the study of adsorption in BEEF-vdW (on RPBE's structures) predicts that a (10-10)-oriented surface of kotulskite (PdTe) has a standard deviation of the hydrogen adsorption energy over the BEEF-vdW ensemble of 0.12 eV, a standard deviation of the sulfur adsorption energy over the BEEF-vdW ensemble of 0.18 eV and a spread of the difference between the H* and S* binding energies across the BEEF-vdW ensemble of 0.10 eV. RPBE gives the trigonal MnFe5Ge3 (0001) surface in #162 a RPBE ΔE_ads(*H) of -0.08 eV, a RPBE ΔE_ads(*Cl) of -1.23 eV and a RPBE adsorption energy of H relative to that of Cl of 1.14 eV.